{"compound": "AgBOF2", "space_group": "P21/c", "method": "r²SCAN+SOC", "VB spin splitting [meV]": 0.00, "k-linear spin-splitting coefficient of the valence band [eV Å]": 0.00, "conduction band spin-splitting energy [meV]": 0.00, "spin-splitting coefficient α for conduction electrons [eV Å]": 0.00}
{"compound": "monoclinic Tl2HgNpCl8", "space_group": "P2/m", "method": "r²SCAN+rVV10", "E_f [eV/atom]": -1.5}
{"compound": "cubic TaMnRuSn", "space_group": "F-43m", "system": "99Ru nuclear gamma resonance (NGR) spectrum", "method": "r²SCAN", "Ru isomer shift relative to Ru metal [mm/s]": -0.36, "signed quadrupole coupling constant (QCC) of Ru [mm/s]": 0.00}
{"compound": "monoclinic Fr2Hg3Po2", "space_group": "C2/m", "method": "r²SCAN+rVV10", "per-atom electron population of the occupied Hg(5d) states": 10, "mercury 5d band centre (filled states only, Fermi level at zero) [eV]": -7.00, "per-atom electron population of the occupied Po(6p) states": 5.0, "polonium 6p band centre (filled states only, Fermi level at zero) [eV]": -1.60}
{"compound": "PI3", "space_group": "P-31m", "method": "r²SCAN+rVV10", "conduction-band effective mass [m₀]": 0.84}
{"compound": "tetragonal Mg5Ag3", "space_group": "I4/mmm", "method": "r²SCAN", "unscreened plasma frequency [eV]": 7.27, "r.m.s. Fermi speed [×10⁵ m/s]": 12.0, "bulk resistivity × electron mean free path [×10⁻¹⁶ Ω m²]": 11.6, "lowest plasma frequency ωp [eV]": 6.64, "largest principal value of ωp [eV]": 7.57, "product of bulk resistivity and mean free path (ρ0λ) along the optimal axis [×10⁻¹⁶ Ω m²]": 10.8}
{"compound": "triclinic C18H6F10", "space_group": "P-1", "method": "HSE", "calculated Eg [eV]": 2.3}
{"compound": "CaCuAs2O7", "space_group": "P21/c", "method": "r²SCAN", "elastic stiffness C44 [GPa]": 38.8, "elastic stiffness C55 [GPa]": 45.2, "elastic stiffness C66 [GPa]": 48.5, "elastic stiffness C15 [GPa]": -19.7, "elastic stiffness C25 [GPa]": -10.8, "elastic stiffness C35 [GPa]": 10.9}